Task: estimate the PBEsol ΔSCF on r2SCAN+rVV10 geometries result for an N atom (in C3H2CoNO4; bonded to H, O and Co, and to Ru of the surface) of reacted Co(CO)3(NO) (turned into C3HCoNO4 (with H from the slab, on H and Ru)) on (0001) surface of ruthenium with every fcc hollow occupied by one hydrogen atom (coverage 0.99 per nm²) (remark: its lab check passed, but had no case like this; other products may be lower).
Answer: nitrogen 1s electron binding energy below the Fermi level after calibration against a single experimental peak 399.50 eV

Q: What does RPBE give for Al on Pt's site paired with one Pt vacancy in cubic PtAl [P213] (remark: the same calculation in r2SCAN missed its lab check on diffusion in compounds)?
A: The effective E_f of the defect in stoichiometric material at 300 °C is 3.48 eV.

Q: What does LAK on r2SCAN geometries give for an O atom (bonded to 2 In and 1 Zn; to 2 In, 1 Ga and 1 Zn without the defect; 2.94 Å from the defect) at an O vacancy (charge 0; the missing O was bonded to 1 In and 1 Ga; nearest metals In at 1.6 Å, Ga at 1.6 Å, In at 3.2 Å, Zn at 3.6 Å and Ga at 3.8 Å) in reduced-density amorphous InGaZnO4 (ρ = 4.75 g cm⁻³) (remark: such values missed their lab check; a learned potential made the glass)?
A: The NQCC C_Q for ¹⁷O is 3.61 MHz.

Task: estimate the B2GP-PLYP-D3(BJ)//ωB97X-D3(BJ) result for dissociative ionization of gaseous IrOF4 into IrF4 + O⁺ + 2 e⁻ by electron impact (remark: not checked against measurements).
Answer: 0 K thermochemical threshold energy 16.63 eV

Task: estimate the r2SCAN result for Os(Ga) in wurtzite gallium(III) nitride [P63mc] (net spin 1 μB at charge +2 and 0 μB at charge +1) (remark: from an extrapolated curve; such barriers missed their lab check, and real ones can be far lower).
Answer: height of the crossing point above the initial-state minimum in the configuration coordinate diagram, hole capture at q = +1 0.02 eV

Task: estimate the HSE06-D3(BJ)//r2SCAN+rVV10 result for the reaction NH2* + H* → NH3(g) (recombinative desorption) at two neighbouring top atoms (Ga-NH2 and Ga-H) on otherwise H-passivated GaN(0001) slab in which one Si replaces the nearest like top-layer atom not bonded to the reactive site (H on three top atoms in four, 1.05 nm² cell) (remark: not checked against measurements; the surface rearranged as it relaxed).
Answer: reaction energy ΔEr to the isolated products 2.90 eV, energy of reaction to the adsorbed products (desorption not included) 1.37 eV and E_des (product) 1.53 eV

Q: What does HSE06 ΔSCF on r2SCAN+rVV10 geometries give for a Hf atom (in C6H19HfInN3O2; bonded to O and 3 N) of the adsorbed product of the step In-O-H* + Hf(NMe2)4 → In-O-Hf(NMe2)3* + HNMe2 (earlier: InMe3 binds at O-H and loses Me as CH4, then H2O replaces the grafted group's Me with OH, releasing CH4 (twice)) on α-cristobalite SiO2 (101) with silanol number αOH = 4.9 nm⁻² (single silanols) (coverage 0.61 per nm²) (remark: not checked against measurements; the product may have lower forms; less sure for a transition metal in a compound)?
A: The Hf 4f7/2 BE shift vs. Hf coordinated by 4 N in a free TDMAH molecule is 1.27 eV.

Q: What does r2SCAN on r2SCAN+rVV10 geometries give for a surface Si atom (bonded to 3 Co and 3 Si, and to Cl and Ta of the adsorbate; level with the adsorbate-free surface's top heavy atom; one of 2 alike) beside intact adsorbed TaCl5 on CoSi2(111) (bare, Si-Co-Si termination) (coverage 0.91 per nm²) (remark: at best metastable, as a reacted form is lower)?
A: The atoms-in-molecules (AIM) charge on Si in the ground state is 0.89 e and the Bader charge of Si with the core hole (hole charge included) is -0.06 e.

Q: What does LAK on r2SCAN geometries give for an O atom (neighbours Zn at 1.98 Å (which has 4 O), Zn at 2.00 Å (4 O), In at 2.14 Å (4 O), In at 2.23 Å (6 O); 3.18 Å from the defect) at an O vacancy (charge +1; the missing O was bonded to 2 In and 2 Zn; nearest metals In at 1.7 Å, In at 2.1 Å, Zn at 2.4 Å, Zn at 2.7 Å and Zn at 2.9 Å) in amorphous oxide with a metal composition of In:Ga:Zn = 5:1:6 (remark: not checked against measurements; a learned potential made the glass; it may ionize in a larger cell; this form is never the stable one in HSE06)?
A: The A_iso(¹⁷O) is -50.1 MHz, the smallest-magnitude ¹⁷O A-tensor principal component is -38.7 MHz, the intermediate-magnitude principal value of the ¹⁷O hyperfine tensor is -38.8 MHz and the principal value of A(¹⁷O) with the largest magnitude is -72.9 MHz.

Task: estimate the r2SCAN on r2SCAN+rVV10 geometries result for an F atom (bonded to Hf of the surface) of reacted F2 (split into 2 × F (on Hf)) on monoclinic HfO2 (-111) surface after fluorination (18.3 × 10¹⁴ F atoms/cm²) (coverage 0.76 per nm²) (remark: the surface is metastable, as it has a lower form; other products may be lower).
Answer: atoms-in-molecules (AIM) charge on F in the ground state -0.68 e, Bader charge of F with the core hole (hole charge included) 0.04 e and increase in the adsorbate's Bader electron population with the core hole (an overestimate of the charge transfer) 0.30

Q: What does r2SCAN give for Se(O) in monoclinic zirconium oxide (charge 0, on the O site with 3 Zr at 2.05 to 2.16 Å, atom: O with 4 Zr at 2.08 to 2.28 Å, 4.4 Å from the defect)?
A: The QTAIM atomic charge of O in the ground state is -1.34 e and the defect-induced change in the Bader charge on oxygen is 0.02 e.

Task: estimate the optB86b-vdW on r2SCAN geometries result for dissolved Li in Ti5Si3 [P63/mcm] (rich limits set by the pure elements or spontaneous vacancies, ignoring other compounds) (remark: not checked against measurements).
Answer: equilibrium interstitial diffusion activation energy Q in the Ti-rich limit, measured from its lowest-energy site 0.64 eV and equilibrium interstitial diffusion activation energy Q in the Si-rich limit, measured from its lowest-energy site 1.85 eV

Q: What does r2SCAN give for Na(i) in tetragonal Zn2SnO4 (dizinc stannate) [P4122]?
A: The Na–O nearest-neighbour bond length for charge +1 is 2.12 angstrom.

Task: estimate the detailed balance with unit sticking on optB88-vdW//rev-vdW-DF2 result for Si2Cl6 adsorbed on the (111) facet of NiSi2 with Si as the terminating layer (remark: the same calculation in rev-vdW-DF2 missed its lab check on binding energies).
Answer: log10 of the rate constant for desorption in s⁻¹ at 200 °C 10.7, log10 of the rate constant for desorption in s⁻¹ at 300 °C 11.7 and log10 of the rate constant for desorption in s⁻¹ at 400 °C 12.4

Q: What does rev-vdW-DF2 give for gaseous Zn(C8H14NO)2 (C8H14NO has SMILES CCCN=C(C)C=C(C)[O-]) (from the crystal with space group C2, 2 formula units per primitive cell)?
A: The dipole moment magnitude is 2.87 D, the d_avg(Zn–O) is 1.958 angstrom and the d_avg(Zn–N) is 1.982 angstrom.

Task: estimate the ωB97M(2)//PBE0-D3(BJ) result for the gas-phase reaction Hf(NMe2)3(OMe) → HfH(NMe2)3 + HCHO (remark: not checked against measurements; the saddle lies below the separated products).
Answer: ΔH‡_298K for a single step 235.4 kJ mol⁻¹

Q: What does ωB97M-V/SMD//B3LYP-D4 with no outer waters give for the aqueous complexation of [In(H2O)6]³⁺ with the dianion C3H5NO2S²⁻ yielding [In(C3H5NO2S)(H2O)4]⁺ plus 2 H2O (ligand, in any protonation state: L-cysteinate) (remark: this method missed its lab check; the method's mean absolute error on like measurements is 8.1 log units)?
A: The lg K for complex formation at 25 °C is 37.9 and the standard reaction free energy ΔG° at 25 °C is -216.1 kJ mol⁻¹.

Task: estimate the HSE06-D3(BJ)//r2SCAN+rVV10 result for the reaction O-H* + HfCl4 → O-HfCl3* + HCl at a full inhibitor layer of butylphosphonic acid (bound by BuPO3H2 + OH* → PC4H10O3* + H2O; 5.4 per nm²) on amorphous Al2O3 with 7.2 OH per nm² (1.11 nm² cell) (remark: not checked against measurements; from a constrained structure, not a true saddle; one patch of a glass that a learned potential made; the reference layer relaxed to a lower form; the slab has a lower form).
Answer: ΔETS (vs. separated reactants) 6.06 eV, activation energy Ea referenced to the adsorbed state 6.54 eV and ΔE‡ shift of the TS level by the inhibitor (inhibited − uninhibited, best site on each) 7.94 eV

Q: What does rev-vdW-DF2//r2SCAN+rVV10 give for the reaction Hf(NMe2)4 → C8H23HfN4* + H* (by C-H scission; Hf(NMe2)4 = tetrakis(dimethylamido)hafnium) at a full inhibitor layer of butylamine (bound by BuNH2 → C4H10N* + ½ H2; 6.1 per nm²), less one molecule per cell, on clean (111) facet of Cu (1.48 nm² cell) (remark: not checked against measurements; a product has no bond to the surface, and might desorb)?
A: The energy of the adsorbed products relative to the separated reactants is 0.89 eV.

Task: estimate the a collision-limit estimate on ωB97M(2)//PBE0-D3(BJ) result for the gas-phase reaction WCl(OH)5 → WCl(OH)4 + OH (remark: not checked against measurements).
Answer: log10(k∞,max/s⁻¹) at 200 °C -16.3, log10(k∞,max/s⁻¹) at 300 °C -10.3 and log10(k∞,max/s⁻¹) at 400 °C -6.1

Task: estimate the PBE0-D3(BJ)//ωB97X-D3(BJ) result for Br atom elimination from RuCl2Br2 upon gas-phase electron capture to leave the RuCl2Br⁻ anion (remark: not checked against measurements).
Answer: 0 K thermochemical threshold energy -1.60 eV

Task: estimate the TASK result for an O vacancy with added NH near the interface of amorphous Al2O3 on amorphous InGa3Zn2O8 (0.7 Å into the amorphous Al2O3 from interface 1) (remark: one site in one model; a metastable level in HSE06; includes a wider rearrangement of the stack; the same calculation in HSE06 missed its lab check).
Answer: +2/+1 CTL referenced to the VBM of amorphous InGa3Zn2O8 1.12 eV

Task: estimate the scalar-relativistic MP2 result for the Ti–Sr pair (neutral atoms, isolated) (lowest electronic state found, relative to the separate atoms) (remark: not checked against measurements).
Answer: interaction potential at an internuclear distance of 0.9 Å 199.7 eV, interaction potential at an internuclear distance of 1 Å 129.6 eV, interaction potential at an internuclear distance of 1.1 Å 84.89 eV, interaction potential at an internuclear distance of 1.2 Å 55.87 eV, interaction potential at an internuclear distance of 1.3 Å 37.08 eV and interaction potential at an internuclear distance of 1.4 Å 24.76 eV

Task: estimate the r2SCAN+rVV10 result for the reaction N-H* + MoO2Cl2 → N-MoO2Cl* + HCl at a full inhibitor layer of CF3COOH (bound by CF3COOH + NH2* → C2O2F3* + NH3; 3.4 per nm²) on non-crystalline Si3N4 with 4.3 surface NH2 and 4.3 surface NH per square nanometer (1.16 nm² cell) (remark: one patch of a glass that a learned potential made; the slab has a lower form).
Answer: partial charge of the reacting N atom at the transition state from Bader analysis -2.01 e, partial charge of the reacting H atom at the transition state from Bader analysis 0.40 e, partial charge of the reacting Mo atom at the transition state from Bader analysis 2.51 e and partial charge of the reacting Cl atom at the transition state from Bader analysis -0.45 e

Task: estimate the r2SCAN+rVV10 result for the reaction O-H* + Hf(MeCp)2Me(OMe) → O-Hf(MeCp)2(OMe)* + CH4 (Hf(MeCp)2Me(OMe) = methoxo(methyl)bis(methylcyclopentadienyl)hafnium) on amorphous TiO2 with 4.1 OH per nm² (1.46 nm² cell) (remark: this method missed its lab check on barriers; one patch of a glass that a learned potential made).
Answer: activation energy Ea referenced to the adsorbed state 0.44 eV and ΔETS (vs. separated reactants) -1.19 eV

Q: What does RPBE on r2SCAN+rVV10 geometries give for (001)-oriented polar orthorhombic HfO2 (space group Pca2_1) between short-circuited nitrogen-terminated TaN(111) electrodes (8 cation planes thick, rock-salt TaN strained to fit the film, abrupt single-domain model, polarization counted from cubic fluorite) (remark: the same calculation in r2SCAN+rVV10 missed its lab check; an electrode reconstructed; includes any change in the interface's bonding)?
A: The change in electron barrier height on polarisation reversal (pointing away from the electrode minus towards it) is -1.46 eV.

Q: What does ωB97M-V/C-PCM//B3LYP-D4 give for the solution reaction HCl + Si(OH)3(OSiF(OH)2) → SiFCl(OH)2 + Si(OH)4 (solvent: water) (undissociated molecules at 1 mol/L in pure water, no explicit solvent) (remark: checked against only a few measurements)?
A: The Gibbs free energy of reaction at 25 °C is 25.6 kJ mol⁻¹.

Task: estimate the PBE0-D3(BJ) on r2SCAN+rVV10 geometries result for the reaction Si-OH + HCl → Si-Cl + H2O of one molecule with one Si-OH bond in amorphous SiO2 with one OH group per six Si atoms (Si36O75H6 model) (at one 1.62 Å bond picked as typical, with the attacked Si bonded to 4 O, and the leaving O to 1 H and 1 Si at an angle of 115° to the bond) (remark: barely checked against measurements; the glass is a bond-switching model; probably about 0.2 eV too low, to judge by coupled cluster on molecules; leaves out any barrier to the bond's final parting).
Answer: transition-state energy relative to the gas-phase molecule and pristine glass 1.01 eV and ΔE‡ relative to the molecule's lowest minimum beside the bond 1.16 eV

Task: estimate the r2SCAN ΔSCF result for an O atom (of a hydroxyl; neighbours Ga at 1.90 Å (which has 4 O), Ga at 1.98 Å (3 O); H at 1.003 Å; 1.0 Å from the defect) at interstitial H (charge -1; as a hydroxyl; nearest metals Ga at 2.5 Å, Ga at 2.7 Å, In at 2.8 Å, In at 3.0 Å and Ga at 3.2 Å) in amorphous oxide with a metal composition of In:Ga:Zn = 2:3:1 (remark: a learned potential made the glass; it may ionize in a larger cell; metals trap two of the electrons, and in HSE06 such forms are almost never as stable as charge +1; without the cell's charged background, about 0.2 eV higher per unit of positive charge).
Answer: ΔBE(O 1s) relative to the O mean in the defect-free film 0.73 eV

Q: What does ωB97M-V//ωB97X-D3(BJ) give for RhBr⁻ formation through loss of neutral CO in DEA to gaseous RhBr(CO) (remark: not checked against measurements)?
A: The 0 K thermochemical threshold energy is 0.04 eV.

Task: estimate the ωB97M-V/SMD//B3LYP-D4 with 12 explicit outer waters result for the neutral complex [Zn(C4H5NO4)(H2O)3] in water (octahedral, singlet, ligand bound by 1 amine N and 2 carboxyl O; ligand, in any protonation state: iminodiacetate).
Answer: net intrinsic atomic orbital charge of the outer-sphere water molecules 0.08 e

Q: What does r2SCAN+rVV10 give for a parallel WSe2 bilayer at 50% of the in-plane displacement from AbA BcB to AbA CaC (under a vertical pressure of 0.5 GPa, sites lettered from the bottom, anions in capitals) (remark: not checked against measurements)?
A: The energy (enthalpy) difference with respect to the AbA BcB configuration is 17.53 meV per unit cell and the vdW gap d_vdW (atomic plane to atomic plane) is 3.316 angstrom.